Simulation summary

When a (010)-oriented film of VRh$_5$ (≈11-Å-thick layer) is calculated with TM, the D(E) averaged from about 0.2 eV below to about 0.2 eV above E$_F$ is 1.005 states/eV per atom.

We ran MACE-MPA-0 (machine-learned potential) on trigonal Hf$_6$NO (No. 163) and found that its G$_H$ is 68.90 GPa, its VRH-averaged elastic modulus E is 180.7 GPa, its c$_{11}$ is 247.0 GPa, its c$_{12}$ is 126.9 GPa, its c$_{13}$ is 104.6 GPa and its c$_{33}$ is 269.4 GPa.

When the $\mathrm{V_{Sn}}^{0}$ defect in hexagonal AuInSn (No. 186) (24-site supercell) is calculated with r²SCAN, the D(E) averaged from about 0.4 eV below to about 0.4 eV above E$_F$ is 0.408 states/eV per atom.

We ran rVV10 on the (001) surface of UAs (Fm-3m) (14.2 Å film) (remark: doubtful) and found that its D(E) averaged from about 0.2 eV below to about 0.2 eV above E$_F$ is 2.240 states/eV per atom and its spin polarisation near the Fermi level is 70.49 %.

We ran r2SCAN+rVV10 on tetragonal Ca$_2$CoPt$_3$Si$_4$ (No. 115) and found that its D(E) averaged from about 0.4 eV below to about 0.4 eV above E$_F$ is 0.406 states/eV per atom, its spin polarisation near the Fermi level is 2.97 % and its max. atomic spin moment m$_s$ is 0.968 Bohr magnetons.

We ran OFR2 on rhombohedral RhCo$_2$NiAl$_4$ (No. 166) and found that its D(E) averaged from about 0.2 eV below to about 0.2 eV above E$_F$ is 0.298 states/eV per atom, its spin polarisation near the Fermi level is 42.00 % and its max. atomic spin moment m$_s$ is 0.660 Bohr magnetons.

When tetragonal Pt$_2$Ti$_2$SiGe (No. 99) is calculated with r²SCAN, the lattice constant a is 3.815 Å, the c is 6.442 Å, the crystallographic density D$_x$ is 10.39 g/cm^3, the average distance from each atom to its closest neighbor is 2.534 Å and the average nearest-neighbor distance for titanium atoms is 2.528 Å.

We ran GGA-PBEsol on a (100)-oriented film of WPd$_3$ (~9 Å slab cut parallel to {0001} of the hexagonal parent structure, with Pt occupying the outermost Pd sites) and found that its work function Φ is 5.40 eV.

When monoclinic Ca$_2$SnSiO$_6$ (No. 12) is calculated with mBEEF, the directionally averaged hole effective mass (harmonic mean) is 2.240 m₀.

We ran HSEsol on the (100) surface of CoCrAs2 (Pmn21) (5.2 Å film) and found that its calculated energy band gap is 0.00 eV.

When the $\mathrm{C_{i}}^{0}$ defect in tetragonal HfZr$_4$Ag (No. 123) (24-site supercell) is calculated with r2SCAN+rVV10+SOC, the D(E) averaged from about 0.4 eV below to about 0.4 eV above E$_F$ is 0.918 states/eV per atom.

We ran GGA-PBEsol on a sheet of CuF3 and found that its valence band maximum below the vacuum level is 9.27 eV.

We ran mBEEF on the (10-10) surface of Sc4CoPd2Zn (R-3m) (6.6 Å film) (remark: doubtful: it includes the strain energy of another functional's geometry) and found that its surface energy per unit area is 1.52 J m⁻².

We ran r2SCAN+SOC on tetragonal Ba$_2$CuN$_2$ (No. 139) and found that its D(E) averaged from about 0.4 eV below to about 0.4 eV above E$_F$ is 0.583 states/eV per atom.

When a (11$\bar{2}$0)-oriented film of RhCo$_3$Pt (≈8-Å-thick layer) is calculated with r²SCAN, the work function Φ is 4.68 eV.

We ran optPBE-vdW on Ga substituting for Zn (site 1 of 5) in MgZn5SeTe5 (P1) (1 in 10) (remark: doubtful: it includes the strain energy of another functional's geometry) and found that its substitution energy E$_{sub}$ is 1.00 eV.

When orthorhombic InAl$_3$P$_2$Sb$_2$ (No. 35) is calculated with PBEsol+D3(BJ) (remark: doubtful: it includes the strain energy of another functional's geometry), the formation energy is -0.16 eV/atom.

When the $\mathrm{Pb_{Li}}$ defect (4-fold site) in rhombohedral Li$_8$IrO$_6$ (No. 148) (with 12.5% lead) is calculated with r²SCAN, the D(E) averaged from about 0.4 eV below to about 0.4 eV above E$_F$ is 0.001 states/eV per atom, the net μ$_{spin}$ per cell is 0.000 Bohr magnetons and the max. atomic spin moment m$_s$ is 0.000 Bohr magnetons.

When tetragonal Ta$_3$Mo$_2$Fe (No. 123) is calculated with EAM (force field) (remark: without LO-TO splitting), the highest phonon wavenumber at q = 0 (without LO–TO splitting) is 215 cm^-1.

When a (100) slab of orthorhombic Sc$_2$S$_3$ (No. 70) (thickness t = 3.7 Å) is calculated with GGA-PBEsol, the calculated min. direct gap is 1.633 eV. In the lab, bulk Sc2S3 (Fddd) shows a band gap of 2.8 eV.

When the (001) surface of Fe6AlSi5 (Immm) (5.8 Å film) is calculated with GGA-PBEsol, the D(E) averaged from about 0.2 eV below to about 0.2 eV above E$_F$ is 0.974 states/eV per atom, the spin polarisation near the Fermi level is -23.70 % and the max. atomic spin moment m$_s$ is 0.890 Bohr magnetons.

We ran r2SCAN+SOC on the (11-20) surface of SrTiF6 (R-3m) (3.6 Å film) (remark: doubtful: it includes the strain energy of another functional's geometry) and found that its surface energy per unit area is 0.28 J m⁻².

We ran r²SCAN on rhombohedral Ca$_4$La (No. 166) and found that its lattice constant a is 3.856 Å, its c is 48.80 Å, its crystallographic density D$_x$ is 2.372 g/cm^3, its average distance from each atom to its closest neighbor is 3.856 Å and its shortest nearest-neighbor distance is 3.856 Å.

We ran CAM-B3LYP on the $\mathrm{Sb_{S}}$ defect (site 3 of 3) in orthorhombic Pb$_6$S$_5$Se (No. 47) (site fraction 1/10) and found that its calculated E$_{LUMO}$ − E$_{HOMO}$ is 0.000 eV.

We ran HSEsol on the $\mathrm{V_{Cu}}^{0}$ defect (next to 8 Al and 3 Pt) in trigonal PtNiCu$_2$Al$_6$ (No. 156) (30-site supercell) and found that its D(E) averaged from about 0.4 eV below to about 0.4 eV above E$_F$ is 0.166 states/eV per atom.

We ran GGA-PBEsol on tetragonal MgAg$_2$TiS$_4$ (No. 82) and found that its formation energy is -0.84 eV/atom.

We ran GGA-PBEsol on a (010) slab of orthorhombic Sc$_3$Ga$_2$N$_5$ (No. 71) (thickness t = 8.9 Å) and found that its calculated min. direct gap is 0.840 eV.

We ran rVV10 on the $\mathrm{Br_{S}}$ defect (site 3 of 7) in triclinic TaW$_3$S$_7$Te (No. 1) (site fraction 1/14) and found that its substitution energy E$_{sub}$ is 0.24 eV.

When a (110) slab of cubic HfZrMoIr (No. 216) (thickness t = 4.6 Å) is calculated with GGA-PBEsol, the work function Φ is 4.23 eV.

When a neutral In vacancy (site 4 of 6) in In6GaPAs6 (P1) (42-atom cell) is calculated with SOGGA11, the net μ$_{spin}$ per cell is 1.006 Bohr magnetons and the max. atomic spin moment m$_s$ is 0.257 Bohr magnetons.

When trigonal In$_3$B$_3$P$_5$As (No. 156) is calculated with HISS (remark: doubtful: the average over energy may be far from the value at the Fermi level itself, and can even change the other way), the D(E) averaged from about 0.4 eV below to about 0.4 eV above E$_F$ is 0.015 states/eV per atom.

When the $\mathrm{Te_{Sc}}^{0}$ defect (site 1 of 3) in monoclinic Sc$_5$AsTe$_5$ (No. 12) (33-site supercell) is calculated with r²SCAN, the D(E) averaged from about 0.4 eV below to about 0.4 eV above E$_F$ is 0.312 states/eV per atom.